{"compound": "TiSi3TaC5", "space_group": "P3m1", "system": "Mo substituting for Ta, 1 in 4", "method": "HSE06", "remark": "doubtful: it includes the strain energy of another functional's geometry", "substitutional energy [eV]": 1.0}
{"compound": "Mg4Zr5", "space_group": "I4/mmm", "system": "neutral Zr vacancy (next to 6 Mg and 6 Zr), 27-atom cell", "method": "r²SCAN+rVV10+SOC", "remark": "doubtful: the average over energy may be far from the value at the Fermi level itself, and can even change the other way", "average DOS within approximately ±0.4 eV of the Fermi level [states/eV per atom]": 0.960}